crystal	space group	system	theory	remark	result
α-cristobalite SiO<sub>2</sub>(101) with a surface NH<sub>2</sub> density of 4.9 nm⁻²	-	surface N atom (bonded to 3 H and Si; donating an H bond to Cl, donating an H bond to N; level with the adsorbate-free surface's top heavy atom) beside reacted HCl (split into Cl (with no bond to the surface) and H (on N)), surface concentration Γ = 0.61 nm⁻²	r²SCAN on r²SCAN+rVV10 geometries	one of several forms of this termination; the surface is metastable, as it has a lower form; other products may be lower	ground-state QTAIM charge of N -1.53 e; final-state Bader charge of N, including the core-hole charge -1.42 e
W2C	P-31m	N migration by the interstitial mechanism, at rest N takes a site of C and pushes that atom out, at the highest saddle for diffusion within the (001) plane, N next to 4 W	DFT-r2SCAN	-	net Bader charge of nitrogen -1.37 e; QTAIM atomic basin volume of N 9.4 Å3
2H-AlN	-	Ca–Si defect pair (Ca<sub>Al</sub>–Si<sub>Al</sub>), defect charge of 0	DFT-r2SCAN	-	N Bader charge (one atom, 3.4 Å from the defect center) -2.40 e; N Bader charge (one atom, 3.6 Å from the defect center) -2.31 e; Al Bader charge (one atom, 4.0 Å from the defect center) 2.40 e; average net Bader charge of 3 aluminum atoms at a distance of 4.1 Å from the defect centre 2.40 e; Al Bader charge (one atom, 4.2 Å from the defect center) 2.40 e; Al Bader charge (one atom, 4.7 Å from the defect center) 2.40 e
clean c-TaN(100) with a distorted structure	-	N atom (bonded to 2 C and Si, and to Ta of the surface; one of 2 alike) of intact adsorbed SiH2(NEt2)2, surface concentration Γ = 0.65 nm⁻²	r²SCAN on r²SCAN+rVV10 geometries	the thin slab distorts; the surface is metastable, as it has a lower form; the hole is probably overscreened in this small cell	final-state Bader charge of N, including the core-hole charge -1.30 e; adsorbate Bader electron gain in the core-hole state (overstates charge transfer) 0.48
clean monoclinic HfO<sub>2</sub>(001) surface	-	N atom (bonded to 2 C and Hf; one of 2 alike) of intact adsorbed Hf(NMe2)4, surface concentration Γ = 0.95 nm⁻²	r²SCAN on r²SCAN+rVV10 geometries	the surface is metastable, as it has a lower form; partly dissociated, with a bond stretched by over 18%; includes a rearrangement of the slab	ground-state QTAIM charge of N -1.27 e; final-state Bader charge of N, including the core-hole charge -1.19 e; adsorbate Bader electron gain in the core-hole state (overstates charge transfer) 0.17
bare GaN(10-10)	-	surface N atom (bonded to 3 Ga, and to Si of the adsorbate; 0.1 Å above the adsorbate-free surface's top heavy atom) beside reacted SiH2I2 (split into H2ISi (on Ga and N) and I (on Ga)), coverage 1.01 per nm²	r²SCAN on r²SCAN+rVV10 geometries	other products may be lower	ground-state QTAIM charge of N -1.88 e; final-state Bader charge of N, including the core-hole charge -1.51 e
amorphous Si3N4 with 4.3 F and 4.3 NH per nm²	-	N atom (bonded to 2 C and Hf; one of 3 alike) of intact adsorbed Hf(NMe2)4, coverage 0.86 per nm²	r²SCAN on r²SCAN+rVV10 geometries	one small patch, and a learned potential made the glass; the surface is metastable, as it has a lower form	ground-state QTAIM charge of N -1.30 e; final-state Bader charge of N, including the core-hole charge -1.21 e; adsorbate Bader electron gain in the core-hole state (overstates charge transfer) 0.10; max–min spread in initial-state N 1s chemical shifts among like atoms 0.21 eV
bare (111) face of Cu<sub>2</sub>O	-	N atom (bonded to 2 C and Hf, and to Cu of the surface; one of 2 alike) of intact adsorbed HfCp(NMe2)3, surface concentration Γ = 0.81 nm⁻²	r²SCAN on r²SCAN+rVV10 geometries	another termination may be more stable; the surface is metastable, as it has a lower form; partly dissociated, with a bond stretched by over 18%	ground-state QTAIM charge of N -1.17 e; final-state Bader charge of N, including the core-hole charge -1.16 e; adsorbate Bader electron gain in the core-hole state (overstates charge transfer) 0.30; max–min spread in initial-state N 1s chemical shifts among like atoms 0.10 eV
bare Ir(111)	-	N atom (in C8H20N2Si; bonded to H, C and Si) of reacted SiH2(NHtBu)2 (split into C8H20N2Si (on Ir) and 2 × H (on Ir)), coverage 0.63 per nm²	r²SCAN on r²SCAN+rVV10 geometries	other products may be lower	ground-state QTAIM charge of N -1.57 e; final-state Bader charge of N, including the core-hole charge -1.39 e; adsorbate Bader electron gain in the core-hole state (overstates charge transfer) 0.70
(111) facet of In<sub>2</sub>O<sub>3</sub> in the bixbyite structure, hydroxylated to 3.4 bridging OH per nm²	-	N atom (in C8H24N4Ta; bonded to 2 C and Ta) of the adsorbed product of the step O-H* + Ta(NMe2)5 → O-Ta(NMe2)4* + HNMe2, surface concentration Γ = 0.56 nm⁻²	r²SCAN on r²SCAN+rVV10 geometries	the product may have lower forms	ground-state QTAIM charge of N -1.26 e; final-state Bader charge of N, including the core-hole charge -1.18 e; adsorbate Bader electron gain in the core-hole state (overstates charge transfer) 0.19
clean anatase TiO<sub>2</sub>(101)	-	N atom (in C6H14N; bonded to 2 C, and to Ti of the surface) of the adsorbed product of the step SiH3* → SiH2* + H* (earlier: SiH3(NiPr2) dissociates at its bond to NiPr2), surface concentration Γ = 0.86 nm⁻²	r²SCAN on r²SCAN+rVV10 geometries	the product may have lower forms	ground-state QTAIM charge of N -1.17 e; final-state Bader charge of N, including the core-hole charge -1.16 e; adsorbate Bader electron gain in the core-hole state (overstates charge transfer) 0.47
W(110), with half a layer of O in threefold hollows (2×1)	-	N atom (in NH2; bonded to 2 H, and to 2 W of the surface) of the adsorbed product of the step NH3 → NH2* + H* (NH3 dissociates at a bond to H), coverage 0.88 per nm²	r²SCAN on r²SCAN+rVV10 geometries	the product may have lower forms	ground-state QTAIM charge of N -1.31 e; final-state Bader charge of N, including the core-hole charge -1.28 e; adsorbate Bader electron gain in the core-hole state (overstates charge transfer) 0.51